polar Pca2_1 Hf₀.₅Zr₀.₅O₂(001) slab between the (110) faces of two molybdenum electrodes shorted together, 8 cation planes thick, ordered alloy, bcc Mo strained to fit the film, abrupt single-domain model, polarization counted from cubic fluorite, with 1/2 O removed and 1/2 N added for each outermost cation at its top interface, polarized away from the top interface, at the interface that the polarization points toward by r2SCAN+rVV10 (remark: not checked against measurements; the film reconstructed here) → out-of-plane separation Δz between the film's outermost cations and the electrode's terminating plane 2.57 Å, vertical buckling in the electrode's terminating layer at the interface 0.32 Å, Bader charge per unit area of the electrode half nearer the interface 0.37 e/nm², mean Bader charge on the outermost oxygen atoms of the film -1.26 e, largest outward offset of the film's O from its terminal cation layer 1.09 Å